Simulation summary

KZnInH6 in P-6m2 by MACE-MPA-0 (machine-learned potential) => formation energy per atom 0.09 eV/atom
SnWO₅ (tin tungsten oxide) in Cm, #8, at 2.5 GPa by r2SCAN => cell volume per atom 12.5 Å³ per atom
AuTlSe₂ (gold thallium selenide) in I4̄m2, #119, -0.5% biaxial strain in the (001) plane by PBEsol => density of states within about 0.2 eV of the Fermi energy 0.686 states/eV per atom, average Fermi velocity 4.427 10⁵ m/s, strain energy per atom 0.095 meV per atom, average of the two in-plane principal stresses (tension taken as positive) -0.099 GPa
SnSi3 in P-4m2, +1.5% uniaxial strain along [110] by PET-OMat-S (machine-learned potential) => cell volume per atom 24.0 Å³ per atom
titanium orthosilicate in Cmmm, #65 by r2SCAN => cell volume per atom 9.1 Å³ per atom
MoCo2 in Fd-3m, +1.2% biaxial strain in the (001) plane by PET-OMat-S (machine-learned potential) => cell volume per atom 12.2 Å³ per atom
ordered Al₀.₂₅In₀.₇₅N in P4̄3m, #215 by GW (G₀W₀@PBE) => calculated smallest valence-to-conduction band gap at the same k-point 0.983 eV
AuCuSn8 in C222, -1% biaxial strain in the (001) plane by SevenNet-l3i5 (machine-learned potential) => strain energy per atom 0.953 meV per atom, average of the two in-plane principal stresses (tension taken as positive) -0.606 GPa
TiMoGeSi₃ in C2, #5 by PBE => density of states within about 0.2 eV of the Fermi energy 0.419 states/eV per atom
ZrSnS4, sheet by PBE => ionisation energy 6.60 eV
Tm-Eu-Pt compound Tm₃Eu₂Pt₃ in P6₃/mcm, #193 by PBE+U => lattice parameter along the a axis 8.644 Å, lattice constant c 6.108 Å
VSi₂C₂Sn in P3m1, #156 by PBE (remark: doubtful: it includes the strain energy of another functional's geometry) => formation energy per atom 0.57 eV/atom
Ti₄CN₃ in Pm3̄m, #221, +1% uniaxial strain along [110], other dimensions held by PET-OMat-S (machine-learned potential) => strain energy per atom 1.457 meV per atom, uniaxial stress (+ tensile, − compressive) 4.727 GPa
ordered Mg₀.₇₅Zn₀.₂₅O in R3̄m, #166 by PET-MAD-S 1.6 (machine-learned potential) => E − E(P3m1) -75.14 meV per atom
Na₄TeO₅ in P1̄, #2, -3.6% biaxial strain in the (100) plane by PBE => longest Na–X distance (X = first-shell neighbor) 2.681 Å, lattice strain perpendicular to the (100) planes 1.735 %
AlB₃N₄ in Imm2, #44 by PBE0 => calculated smallest valence-to-conduction band gap at the same k-point 5.006 eV